{"compound": "Cd6Se2Te3S", "space_group": "C2", "method": "GGA-PBEsol", "remark": "without LO-TO splitting", "ω_max(Γ) [cm^-1]": 194}
{"compound": "LaNiPdAs2", "space_group": "I-4m2", "system": "biaxial ε∥ = +1.5%, (110) plane", "method": "MACE-MPA-0 (machine-learned potential)", "remark": "without LO-TO splitting", "ω_max(Γ) [cm^-1]": 207}
{"compound": "Cu2HfAs2", "space_group": "P-3m1", "method": "SG4", "remark": "without LO-TO splitting", "ω_max(Γ) [cm^-1]": 242}
{"compound": "LiLa2AuO2Se2", "space_group": "P-4m2", "system": "biaxial ε∥ = +2.4%, (001) plane", "method": "GGA-PBEsol", "remark": "without LO-TO splitting", "ω_max(Γ) [cm^-1]": 415}
{"compound": "Pb2Mn2S3Te", "space_group": "Pm", "method": "r²SCAN", "remark": "not the ground state; without LO-TO splitting", "ω_max(Γ) [cm^-1]": 316}
{"compound": "β-zirconium monosilicide", "system": "biaxial ε∥ = +3%, (010) plane", "method": "HSE", "remark": "without LO-TO splitting", "ω_max(Γ) [cm^-1]": 354}
{"compound": "Cd2HgSe3", "space_group": "Cc", "system": "-0.75% biaxial strain in the (001) plane", "method": "GGA-PBEsol", "remark": "without LO-TO splitting", "ω_max(Γ) [cm^-1]": 192}
{"compound": "Ga2Al2P3Sb", "space_group": "Amm2", "method": "GGA-PBEsol", "remark": "without LO-TO splitting", "ω_max(Γ) [cm^-1]": 413}